crystal	symmetry	case	method	result	experiment
orthorhombic N	Cmcm	uniaxial strain ε = -1.5% along [010]	HSE06+D3	lattice parameter c 5.917 angstrom; D$_{calc}$ 1.103 g/cm³; avg. NN distance r$_{NN}$ 1.102 angstrom; smallest first-neighbour distance of nitrogen 1.102 angstrom; longest N bond length in the first coordination shell 1.102 angstrom; mean ε$_{trans}$ 0.252 %	unstrained N2 (solid): density 1 g/cm³ (25 K, solid nitrogen, rounded value)
hexagonal ordered Ge$_{0.5}$Si$_{0.5}$C	P$\bar{6}$m2	uniaxial strain ε = +0.5% along [11$\bar{2}$0]	r²SCAN+D3(BJ)	lattice parameter c 6.991 angstrom; D$_{calc}$ 3.444 g/cm³; avg. NN distance r$_{NN}$ 1.818 angstrom; smallest first-neighbour distance of silicon 1.817 angstrom; longest Si bond length in the first coordination shell 1.821 angstrom; mean ε$_{trans}$ -0.050 %	-